First-principles data

Formula	System	Method	Remark	Core-level Co 2p3/2 binding energy (from the Fermi level, calibrated to one measured line) [eV]
bare Co(0001)	surface Co atom (bonded to 9 Co, and to O of the adsorbate; 0.2 Å above the adsorbate-free surface's top heavy atom) beside intact adsorbed BuOH, coverage 1.19 per nm²	r²SCAN ΔSCF on r²SCAN+rVV10 geometries	its lab check passed, but had no case like this; its calibration, in a metal, may not carry over; about the mean of a spin-split line	778.31